First-principles data

Task: estimate the DD-PBE0 on HSE06 geometries result for the C_O–Ca_Zr pair in monoclinic ZrO₂ (charge -1, spin 1/2, on the O site with 3 Zr at a mean 2.09 Å, about C1 symmetry, nucleus: Ca with 6 O at 2.21 to 2.42 Å, part of the defect, 2.99 Å from the atom with the most spin).
Answer: quadrupole coupling constant e²qQ/h of ⁴³Ca -3.70 MHz and Voronoi spin population of the atom 0.000 electrons

Task: estimate the HISS result for the C_Si–Coᵢ pair in diamond cubic Si (total magnetization (μB): 2 for q = +1, 1 for q = 0) (remark: the pair isn't bound at some charges; such barriers missed their lab check, and real ones can be far lower).
Answer: height of the crossing point above the initial-state minimum in the configuration coordinate diagram, electron capture at q = +1 0.01 eV, Marcus activation energy for electron capture by the defect in charge state +1 0.01 eV and Marcus-theory energy barrier to hole capture, initial charge 0 0.21 eV

Q: What does PBEsol ΔSCF on r2SCAN+rVV10 geometries give for a C atom (in C8H24GeO2SbSi2; bonded to 3 H and Si; one of 6 alike) of the adsorbed product of the step O-Ge(OMe)3* + Sb(SiMe3)3 → O-Ge(OMe)2(Sb(SiMe3)2)* + SiMe3(OMe) (earlier: Ge(OMe)4 binds at O-H and loses OMe as MeOH) on (101) surface of α-cristobalite SiO₂ with a single-silanol density of 4.9 nm⁻² (areal coverage of 0.61 per square nanometer) (remark: its lab check passed, but had no case like this; the product may have lower forms; less sure, as electrons probably drifted into a level that the hole pulls down)?
A: The C 1s core ionization energy (relative to the vacuum level of the surface with no adsorbate, calibrated using one experimental peak) is 289.72 eV.

Task: estimate the DD-PBE0 on HSE06 geometries result for the Mg_Al–S_N pair in wurtzite AlN (P6₃mc, No. 186) (charge +1, spin 1/2, about Cs symmetry, nucleus: Al with 4 N at 1.87 to 1.90 Å, 1.9 Å from the atom with the most spin, mean of 2 alike).
Answer: Voronoi spin population of the atom -0.004 electrons

Task: estimate the hybrid DFT (HSE06) result for Si_La in hexagonal La₂O₃ (P3̄m1, No. 164) (spin-polarized, total moment 1 μB at charge state 0 and 0 μB at charge state -1, not the lowest-energy structure but a metastable one at charge state -1) (remark: one charge is never the lowest (negative U); depends on the cell's size; such energies were too low in their lab check).
Answer: E_abs for electron photoemission to the conduction band from q = -1 (vertical) 1.13 eV

Task: estimate the r2SCAN+rVV10 result for the etch step CF4(g) → CF3 (on 2 Ru) + F (on 1 Al and 1 Ru) (CF4 breaking its C-F bond) on adsorbate-free RuAl(110) (simulation cell with a 1.00 nm² cross-section parallel to the surface) (remark: its electronic state is in doubt; r2SCAN+rVV10's magnetism here may be an artefact).
Answer: change in zero-point energy from the separated reactants to the product -0.08 eV

Q: What does harmonic transition-state theory on r2SCAN+rVV10//rev-vdW-DF2 give for BF₂* dissociation to BF* + F* at the (100) surface of rhodium (remark: the same calculation in rev-vdW-DF2 missed its lab check on barriers)?
A: The base-10 logarithm of the forward reaction rate constant in s⁻¹ at 200 °C is 5.3, the base-10 logarithm of the forward reaction rate constant in s⁻¹ at 300 °C is 6.5, the base-10 logarithm of the forward reaction rate constant in s⁻¹ at 400 °C is 7.4 and the lg(k_rev/s⁻¹) at 300 °C, site-normalised, unit coverages is 6.7.

Task: estimate the optB88-vdW//rev-vdW-DF2 result for the reaction 9 Mo2N(s) + (CH3)3CNH2(g) → 4 Mo2C(s) + 10 MoN(s) + 11/2 H2(g) (remark: not checked against measurements).
Answer: reaction energy without zero-point or thermal corrections -1.09 eV, reaction Gibbs energy at 200 °C with all gaseous species at partial pressures of 1 bar -4.17 eV, reaction Gibbs energy at 300 °C with all gaseous species at partial pressures of 1 bar -4.56 eV and reaction Gibbs energy at 400 °C with all gaseous species at partial pressures of 1 bar -4.95 eV